Computed values

Ag2Cu7Al3 (#44) was studied in PBEsol, where its B0 equals 143 GPa.

Within HSE06, a neutral Hf vacancy in HfIrRhSn (#119) (supercell of 32 atoms) (remark: doubtful) is found to have a N(E) within ~0.4 eV of EF of 0.256 states/eV per atom.

Within HSE06, a Na2MgSnSe4(100) slab (#82) (13.8 Å thin film) is found to have a computed electronic band gap of 2.58 eV.

InGa3PAs3 (P1) was studied in PBEsol (remark: doubtful: it relaxed to a cell whose proportions differ from the given one's by over 8%), where its average volume per atom equals 23.3 A^3/atom.

Ru substituting for Hf in cotunnite hafnium oxide (#62) (substituted fraction x = 1/8) was studied in HISS (remark: doubtful: differences from other cells or methods may come from unequal k-meshes, smearings or other settings), where its largest local magnetic moment (spin contribution) equals 1.372 μ_B.

A sheet of Bi2Sb4SeTe8 (C2/m) (2 layers) was studied in r2SCAN+D3(BJ), where its E_vac − E_VBM equals 4.96 eV.

Within PBEsol, Ag substituting for Zn in AuCu4Zn4 (I4/mmm) (1 in 12) (remark: doubtful) is found to have a substitution energy E_sub of 0.35 eV.

Be substituting for Pb in PbSe2 (lead diselenide) (#140) (substituted fraction x = 1/8) was studied in PBEsol, where its mean dopant–neighbour distance over the 8 closest atoms equals 2.895 Å and its change in average atomic volume equals -2.090 %.

Within r2SCAN+SOC, a TaRu2Ge(100) slab (#139) (4.1 Å thin film) is found to have an E_surf of 2.33 J/m².

Sn substituting for Ir in Cr3Ir (#223) (substituted fraction x = 1/8) was studied in HSE06, where its N(E) within ~0.4 eV of EF equals 0.754 states/eV per atom.

Within optPBE-vdW, a nanosheet of ScPS4 (scandium thiophosphate) is found to have an electron affinity χ of 4.70 eV.

Within r²SCAN, a (0001) film of Sc4Co2Au (about 14 Å thick (on the ordered crystal's own axes), with Ti for the outermost Sc) (remark: doubtful) is found to have a computed electronic band gap of 0.00 eV.

Mg2CdHgTe4 (#38) was studied in PBEsol+D3(BJ), where its computed largest gap near EF equals 1.004 eV and its computed occupied-unoccupied gap equals 1.004 eV.

Within r²SCAN, Se substituting for S (site 2 of 2) in MgCd2S3 (#71) (substituted fraction x = 1/15) is found to have a lattice parameter a of 3.814 Å, a cell length b of 5.400 Å, a c lattice constant of 11.46 Å, a mean dopant–neighbour distance over the 6 closest atoms of 2.768 Å and a change in average atomic volume of 0.934 %.

A neutral Zr vacancy (6-fold site) in Zr10AlSnSb4 (C2) (32-atom cell, from the pure elements) was studied in PBEsol, where its formation energy E_f equals 1.81 eV.

Within r²SCAN, Au5Ag4In6 (#8) is found to have a N(E) within ~0.4 eV of EF of 0.346 states/eV per atom.